Computed values

Q: What does binary-encounter-Bethe (BEB) theory on Hartree-Fock orbitals with an ωB97M-V threshold give for gaseous In(OMe)3 (name: trimethoxoindium) (remark: not checked against measurements)?
A: The total EI cross section (70 eV) is 17.2 Å², the total EI cross section (100 eV) is 17.3 Å², the total EI cross section (200 eV) is 14.5 Å², the total EI cross section (500 eV) is 8.92 Å² and the total EI cross section (1000 eV) is 5.52 Å².

Q: What does binary-encounter-Bethe (BEB) theory on Hartree-Fock orbitals with an ωB97M-V threshold give for gaseous CHCl=CHCl (name: (Z)-1,2-dichloroethylene) (remark: not checked against measurements)?
A: The total EI cross section (70 eV) is 10.3 Å², the total EI cross section (100 eV) is 10.0 Å², the total EI cross section (200 eV) is 7.85 Å², the total EI cross section (500 eV) is 4.55 Å² and the total EI cross section (1000 eV) is 2.74 Å².

Q: What does binary-encounter-Bethe (BEB) theory on Hartree-Fock orbitals with an ωB97M-V threshold give for gaseous CClBr2 (name: dibromochloromethyl radical) (remark: not checked against measurements)?
A: The total EI cross section (70 eV) is 12.3 Å², the total EI cross section (100 eV) is 11.7 Å², the total EI cross section (200 eV) is 8.96 Å², the total EI cross section (500 eV) is 5.09 Å² and the total EI cross section (1000 eV) is 3.05 Å².

Q: What does binary-encounter-Bethe (BEB) theory on Hartree-Fock orbitals with an ωB97M-V threshold give for gaseous GeH3(NHtBu) (name: (tert-butylamino)germane) (remark: not checked against measurements)?
A: The total EI cross section (70 eV) is 17.2 Å², the total EI cross section (100 eV) is 16.6 Å², the total EI cross section (200 eV) is 13.0 Å², the total EI cross section (500 eV) is 7.56 Å² and the total EI cross section (1000 eV) is 4.56 Å².

Task: estimate the binary-encounter-Bethe (BEB) theory on Hartree-Fock orbitals with an ωB97M-V threshold result for gaseous AsMe2(SMe) (name: (methanethiolato)dimethylarsine) (remark: not checked against measurements).
Answer: total EI cross section (70 eV) 16.7 Å², total EI cross section (100 eV) 15.8 Å², total EI cross section (200 eV) 12.0 Å², total EI cross section (500 eV) 6.82 Å² and total EI cross section (1000 eV) 4.08 Å²

Q: What does binary-encounter-Bethe (BEB) theory on Hartree-Fock orbitals with an ωB97M-V threshold give for gaseous SiH3(dmae) (name: (2-dimethylaminoethoxy)silane) (remark: not checked against measurements)?
A: The total EI cross section (70 eV) is 17.6 Å², the total EI cross section (100 eV) is 17.3 Å², the total EI cross section (200 eV) is 13.9 Å², the total EI cross section (500 eV) is 8.20 Å² and the total EI cross section (1000 eV) is 4.98 Å².

Task: estimate the binary-encounter-Bethe (BEB) theory on Hartree-Fock orbitals with an ωB97M-V threshold result for gaseous WHF (name: fluorohydridotungsten) (remark: not checked against measurements; Hartree-Fock's electronic state may differ from DFT's).
Answer: total EI cross section (70 eV) 6.66 Å², total EI cross section (100 eV) 6.54 Å², total EI cross section (200 eV) 5.35 Å², total EI cross section (500 eV) 3.25 Å² and total EI cross section (1000 eV) 2.00 Å²

Task: estimate the binary-encounter-Bethe (BEB) theory on Hartree-Fock orbitals with an ωB97M-V threshold result for gaseous AlCp (name: (cyclopentadienyl)aluminium) (remark: not checked against measurements).
Answer: total EI cross section (70 eV) 14.1 Å², total EI cross section (100 eV) 13.4 Å², total EI cross section (200 eV) 10.2 Å², total EI cross section (500 eV) 5.85 Å² and total EI cross section (1000 eV) 3.51 Å²

Q: What does binary-encounter-Bethe (BEB) theory on Hartree-Fock orbitals with an ωB97M-V threshold give for gaseous IrBr(CO)2 (name: bromodicarbonyliridium) (remark: not checked against measurements; Hartree-Fock's electronic state may differ from DFT's)?
A: The total EI cross section (70 eV) is 13.7 Å², the total EI cross section (100 eV) is 13.6 Å², the total EI cross section (200 eV) is 11.2 Å², the total EI cross section (500 eV) is 6.76 Å² and the total EI cross section (1000 eV) is 4.15 Å².

Q: What does binary-encounter-Bethe (BEB) theory on Hartree-Fock orbitals with an ωB97M-V threshold give for gaseous TiCl(OH)2 (name: chlorodihydroxotitanium) (remark: not checked against measurements; Hartree-Fock's electronic state may differ from DFT's)?
A: The total EI cross section (70 eV) is 9.81 Å², the total EI cross section (100 eV) is 9.82 Å², the total EI cross section (200 eV) is 8.17 Å², the total EI cross section (500 eV) is 4.99 Å² and the total EI cross section (1000 eV) is 3.08 Å².

Q: What does binary-encounter-Bethe (BEB) theory on Hartree-Fock orbitals with an ωB97M-V threshold give for gaseous CoH(CO)4 (name: tetracarbonylhydridocobalt) (remark: not checked against measurements; its ionization threshold is unsure; Hartree-Fock's electronic state may differ from DFT's)?
A: The total EI cross section (70 eV) is 12.7 Å², the total EI cross section (100 eV) is 13.4 Å², the total EI cross section (200 eV) is 12.0 Å², the total EI cross section (500 eV) is 7.90 Å² and the total EI cross section (1000 eV) is 5.03 Å².

Task: estimate the binary-encounter-Bethe (BEB) theory on Hartree-Fock orbitals with an ωB97M-V threshold result for gaseous AlH2(NEtMe) (name: (ethylmethylamido)dihydridoaluminium) (remark: not checked against measurements).
Answer: total EI cross section (70 eV) 14.1 Å², total EI cross section (100 eV) 13.6 Å², total EI cross section (200 eV) 10.6 Å², total EI cross section (500 eV) 6.12 Å² and total EI cross section (1000 eV) 3.69 Å²

Q: What does binary-encounter-Bethe (BEB) theory on Hartree-Fock orbitals with an ωB97M-V threshold give for gaseous MoCl3Br2 (name: dibromotrichloromolybdenum) (remark: not checked against measurements; its ionization threshold is unsure; Hartree-Fock's electronic state may differ from DFT's)?
A: The total EI cross section (70 eV) is 20.1 Å², the total EI cross section (100 eV) is 19.3 Å², the total EI cross section (200 eV) is 14.9 Å², the total EI cross section (500 eV) is 8.61 Å² and the total EI cross section (1000 eV) is 5.17 Å².

Q: What does binary-encounter-Bethe (BEB) theory on Hartree-Fock orbitals with an ωB97M-V threshold give for gaseous SeMe(CF3) (name: methyl(trifluoromethyl)selenium) (remark: not checked against measurements)?
A: The total EI cross section (70 eV) is 10.2 Å², the total EI cross section (100 eV) is 10.4 Å², the total EI cross section (200 eV) is 8.78 Å², the total EI cross section (500 eV) is 5.47 Å² and the total EI cross section (1000 eV) is 3.40 Å².

Q: What does binary-encounter-Bethe (BEB) theory on Hartree-Fock orbitals with an ωB97M-V threshold give for gaseous InO2 (name: indium dioxide) (remark: not checked against measurements)?
A: The total EI cross section (70 eV) is 6.39 Å², the total EI cross section (100 eV) is 6.58 Å², the total EI cross section (200 eV) is 5.79 Å², the total EI cross section (500 eV) is 3.74 Å² and the total EI cross section (1000 eV) is 2.37 Å².

Task: estimate the binary-encounter-Bethe (BEB) theory on Hartree-Fock orbitals with an ωB97M-V threshold result for gaseous Sn(OH)(acac) (name: (acetylacetonato)(hydroxo)tin) (remark: not checked against measurements).
Answer: total EI cross section (70 eV) 18.4 Å², total EI cross section (100 eV) 18.2 Å², total EI cross section (200 eV) 14.9 Å², total EI cross section (500 eV) 8.93 Å² and total EI cross section (1000 eV) 5.47 Å²